Calculated properties

Task: estimate the r2SCAN result for Rh2TaGe (space group I4/mmm).
Answer: average Bader volume per Rh atom 15.8 Å3, average Bader volume per Ta atom 12.7 Å3 and average Bader volume per Ge atom 14.4 Å3

Task: estimate the r2SCAN result for Cs2KNp3O12 (space group R-3m).
Answer: average Bader volume per Cs atom 37.4 Å3, average Bader volume per K atom 19.7 Å3, average Bader volume per Np atom 13.4 Å3 and average Bader volume per O atom 16.9 Å3

Q: What does r2SCAN give for Tl3B3Se10 (space group P-1)?
A: The average Bader volume per Tl atom is 33.7 Å3, the average Bader volume per B atom is 6.4 Å3 and the average Bader volume per Se atom is 29.8 Å3.

Task: estimate the r2SCAN result for Ag2SeCl (space group P21/c).
Answer: average Bader volume per Ag atom 20.2 Å3, average Bader volume per Se atom 24.4 Å3 and average Bader volume per Cl atom 24.8 Å3

Q: What does r²SCAN+rVV10 give for Cs2NaSnSb2 (space group Ibam)?
A: The average Bader volume per Cs atom is 43.5 Å3, the average Bader volume per Na atom is 10.9 Å3, the average Bader volume per Sn atom is 29.5 Å3 and the average Bader volume per Sb atom is 54.3 Å3.

Task: estimate the r²SCAN+rVV10 result for tellurium trioxide (space group C2/m).
Answer: average Bader volume per Te atom 8.8 Å3 and average Bader volume per O atom 15.1 Å3

Task: estimate the r2SCAN result for TiTa4W3 (space group Pmmm).
Answer: average Bader volume per Ti atom 10.9 Å3, average Bader volume per Ta atom 16.3 Å3 and average Bader volume per W atom 19.8 Å3

Task: estimate the r2SCAN result for Ta2Al3 (space group Fdd2).
Answer: average Bader volume per Ta atom 19.5 Å3 and average Bader volume per Al atom 13.7 Å3

Q: What does r2SCAN give for YCu5In7 (space group Imm2)?
A: The average Bader volume per Y atom is 17.3 Å3, the average Bader volume per Cu atom is 15.1 Å3 and the average Bader volume per In atom is 21.3 Å3.

Q: What does r2SCAN give for MgAg2Ga8 (space group C2/m)?
A: The average Bader volume per Mg atom is 5.9 Å3, the average Bader volume per Ag atom is 23.5 Å3 and the average Bader volume per Ga atom is 20.3 Å3.

Q: What does r2SCAN give for Ca2AgZn (space group P4/mmm)?
A: The average Bader volume per Ca atom is 15.3 Å3, the average Bader volume per Ag atom is 35.3 Å3 and the average Bader volume per Zn atom is 33.0 Å3.

Q: What does r2SCAN give for Ca3CuGa3Sn2 (space group P-62m)?
A: The average Bader volume per Ca atom is 14.3 Å3, the average Bader volume per Cu atom is 20.1 Å3, the average Bader volume per Ga atom is 23.2 Å3 and the average Bader volume per Sn atom is 35.4 Å3.

Task: estimate the r2SCAN result for RbPtGe2 (space group Cmcm).
Answer: average Bader volume per Rb atom 27.2 Å3, average Bader volume per Pt atom 25.2 Å3 and average Bader volume per Ge atom 23.6 Å3

Q: What does r2SCAN give for Sc2Zr4Sn3N3 (space group C2/c)?
A: The average Bader volume per Sc atom is 10.6 Å3, the average Bader volume per Zr atom is 14.7 Å3, the average Bader volume per Sn atom is 28.7 Å3 and the average Bader volume per N atom is 13.4 Å3.

Task: estimate the r2SCAN result for YTaRu2 (space group P4/mmm).
Answer: average Bader volume per Y atom 14.1 Å3, average Bader volume per Ta atom 13.6 Å3 and average Bader volume per Ru atom 21.3 Å3

Task: estimate the r²SCAN+U result for MgCrPuO6 (space group P-31c).
Answer: average Bader volume per Mg atom 4.5 Å3, average Bader volume per Cr atom 7.1 Å3, average Bader volume per Pu atom 13.4 Å3 and average Bader volume per O atom 12.3 Å3